Calculated properties

[DFT-PBEsol] NiAu in P4/nmm (remark: doubtful: the k-mesh, or the interpolation on it, may be too coarse): highest spin magnetic moment among all atomic sites = 0.448 μB